PBEsol on HSE06 bands with spin–orbit coupling run on CuPt-ordered In0.5Al0.5P, +2% strain applied along the [0001] axis (remark: doubtful) finished: μ_p (∥ stress, 300 K) = 52.99 cm²/Vs